Simulation summary

formula; case; method; remark; Et − Ev (+1/0), Si [eV]
V_O–2H complex near the HfSiO4/Si(001) interface; 0.4 Å into the amorphous HfSiO4 from interface 1, the upper (001) face of Si against HfSiO4; HISS; "one site in one model; one charge is only metastable; the passivant doesn't stay bonded at the defect; the same calculation in HSE06 missed its lab check"; -0.15
an O vacancy near the interface of SiO2 on Si(001); 3.1 Å into the amorphous SiO2 from interface 2, at a site bonded to 2 Si; HISS; "one site in one model; one charge is only metastable; the carrier is trapped on other atoms nearby; its rebonding leaves an atom further out short of a bond; the defect moves or rebonds away from this site; the same calculation in HSE06 missed its lab check"; -1.02